DFT results

| formula | space group | system | functional | remark | theoretical band gap [eV] |
|---|---|---|---|---|---|
| RhZnSb | F-43m | (110) surface, 17.1 Å film | MVS | - | 0.0 |
| MgMnBi2S4Br2 | C2/m | - | r2SCAN+rVV10 | not the ground state | 1.7 |
| intermetallic Ti2TaMo2 | R-3m | - | PBEsol | - | 0.0 |
| zirconium niobium aluminum carbide ZrNbAlC | P-6m2 | - | HSE06 | - | 0.0 |